According to LAK ΔSCF on r2SCAN geometries, a Zn atom (with a share of the trapped electrons; neighbours O at 1.99, 2.02 and 2.15 Å; nearest metal Ga at 2.44 Å; 2.67 Å from the defect) at an O vacancy holding one H (charge -1; as H on metal; the missing O was bonded to 2 In and 1 Zn; nearest metals In at 2.0 Å, In at 2.1 Å, Zn at 2.7 Å, Zn at 3.5 Å and In at 3.6 Å) in amorphous InGaZnO4 of low density (5.53 g/cm³) (remark: not checked against measurements; a learned potential made the glass; it may ionize in a larger cell; metals trap two of the electrons, and in HSE06 such forms are almost never as stable as charge +1; without the cell's charged background, about 0.2 eV higher per unit of positive charge) has a Zn 2p chemical shift in binding energy, referenced to the average of all Zn sites in the defect-free film of -0.05 eV.